{"compound": "bare monoclinic HfO2(-111)", "system": "surface Hf atom (bonded to 6 O, and to C of the adsorbate; 0.8 Å below the adsorbate-free surface's top heavy atom) beside intact adsorbed GaMe3, coverage 0.76 per nm²", "method": "r2SCAN on r2SCAN+rVV10 geometries", "Bader atomic charge q(Hf) in the electronic ground state [e]": 2.64, "final-state Bader charge of Hf, including the core-hole charge [e]": 2.74}